DFT results

We ran HSE06 on r²SCAN geometries on an In atom (bonded to 6 O; 2.71 Å from the defect) at an O vacancy holding two H (charge +2; as one H on metal and a hydroxyl; the missing O was bonded to 2 In and 2 Zn; nearest metals Zn at 1.9 Å, In at 2.0 Å, In at 2.3 Å, Zn at 3.0 Å and Zn at 3.5 Å) in amorphous oxide of In and Zn in the atomic ratio 1:2 (remark: such values missed their lab check, which had only other elements; a learned potential made the glass) and found that its quadrupole coupling C_Q of ¹¹⁵In is 96 MHz.

When RhCl(CO)2 adsorbed on Al/Rh-terminated RhAl(110) precovered with 11.9 H per nm² (1.01 nm² cell) is calculated with rev-vdW-DF2 (remark: this method missed its lab check on clean surfaces), the adsorption energy (negative if bound) is -3.00 eV.

We ran HSE06 on r²SCAN geometries on an O atom (bonded to 4 Zn; 2.77 Å from the defect) at interstitial H (charge -1; as H on metal; nearest metals Zn at 1.7 Å, In at 2.0 Å, In at 2.8 Å, In at 3.0 Å and Zn at 3.1 Å) in non-crystalline In–Ga–Zn oxide with [In]:[Ga]:[Zn] = 5:1:6 (remark: such values missed their lab check; a learned potential made the glass; usually not the lowest form at this charge; the sign means little, as η is near 1) and found that its quadrupole coupling C_Q of ¹⁷O is 1.73 MHz.

When Ir(111) under a methylated silica monolayer that faces it with 2 metal-bound oxygens and 2 hydroxyl groups per Si8O12 cell (a model of a low-k dielectric) is calculated with r²SCAN+rVV10 (remark: an idealized interface), the shortest Ir-H distance is 2.54 Å, the shortest Ir-O distance is 2.08 Å, the shortest Ir-Si distance is 3.38 Å, the work function including the monolayer's own dipole is 3.95 eV and the Bader charge of the monolayer per cell is -1.12 e.

We ran transition-state theory on optB88-vdW//r²SCAN+rVV10 on bis(tert-butylimido)bis(dimethylamido)molybdenum adsorbed on a full inhibitor layer of bis(dimethylamino)dimethylsilane (bound by SiMe2(NMe2)2 + H* → SiC4H12N* + C2H7N; 1.8 per nm²) on amorphous Al2O3 with 7.2×10¹⁴ OH/cm² (1.11 nm² cell) (remark: not checked against measurements; crowded by its periodic images; one patch of a glass that a learned potential made; the slab has a lower form; with estimated vibrations) and found that its log10 of the rate constant of molecular desorption in s⁻¹ (150 °C) is 9.5, its log10 of the rate constant of molecular desorption in s⁻¹ (250 °C) is 11.5 and its log10 of the rate constant of molecular desorption in s⁻¹ (350 °C) is 12.8.

We ran r²SCAN+SOC on SrPt2 (space group Fd-3m, no. 227) (r2SCAN structure) and found that its ballistic conductance per area (across the (001) plane) is 0.537 ×10¹⁵ S/m², its ballistic conductance per area (across the (110) plane) is 0.548 ×10¹⁵ S/m² and its ballistic conductance per area (across the (111) plane) is 0.530 ×10¹⁵ S/m².

We ran PBEsol+SOC + Landauer transport on the C11b WSi2 grain boundary (asymmetric, 47°, planes (-3 7 -6)/(-3 1 -6)) (remark: the same calculation in r2SCAN missed its lab check on pure metals' clean boundaries; a lower structure may exist; sensitive to the cell, as the crystal has few channels) and found that its specific resistance is 20.1 fΩ m², its mean electron reflection probability (incident from the (-3 7 -6) grain) is 74.3 %, its mean electron reflection probability (incident from the (-3 1 -6) grain) is 76.6 % and its Landauer conductance per area is 0.03749 ×10¹⁵ S/m².

When the etch step *Al + *NH2 + HF(g) + HF(g) → *Al-F + HF(g) + NH3(g) (HF turning NH2 into NH3, with a second HF as the proton's relay) on NH2- and H-covered (10-10) face of AlN (one NH2 on each topmost aluminum, one H on each topmost nitrogen) (0.93 nm² cell) is calculated with r²SCAN+rVV10 (remark: the saddle covers only a later part of the step), the Al-F distance at the transition state (a bond that the reaction forms) is 2.50 Å, the F-H distance at the transition state (a bond that the reaction forms) is 1.03 Å, the N-H distance at the transition state (a bond that the reaction forms) is 1.03 Å, the F-H distance at the transition state (a bond that the reaction breaks, shorter of two) is 1.28 Å, the F-H distance at the transition state (a bond that the reaction breaks, longer of two) is 1.88 Å and the N-Al distance at the transition state (a bond that the reaction breaks) is 1.97 Å.